DFT results

Within PET-OMat-S+D3(BJ) (machine-learned potential), the neutral Va_Ga defect (site 3 of 6) in AlGa₃N₄ [#8] (relative to the pure elements, supercell of 32 atoms) is found to have a defect formation energy of 7.60 eV.
The neutral Oᵢ defect in Mo₅W₃N₈ [#6] (relative to the pure elements, supercell of 32 atoms) was studied in DFT-LDA, where its defect formation energy equals 2.57 eV.